First-principles data

We ran r2SCAN with semicore states on a Ga atom (bonded to 4 O at 1.79 to 1.87 Å) in InGaZnO₄ in a low-density amorphous state at 4.75 g/cm³ (defect-free, melt-quenched sample 4) (remark: such values missed their lab check; a learned potential made the glass; the sign means little, as η is near 1) and found that its quadrupole coupling C_Q of ⁷¹Ga is -17.8 MHz.